Computed values

compound	symmetry	system	theory	result
La$_2$ThO$_3$Te$_2$	#129	-	DFT (r2SCAN)	net magnetic moment 0.00 μB per atom
ordered Ta$_{0.5}$Nb$_{0.5}$W	#225	-	DFT (r2SCAN)	net magnetic moment 0.00 μB per atom
YHfTaO$_6$	#14	-	DFT (r2SCAN)	calculated band gap 4.85 eV
Sr2Zn3O5	Immm	(011) surface	DFT (r2SCAN)	surface energy 0.97 J/m²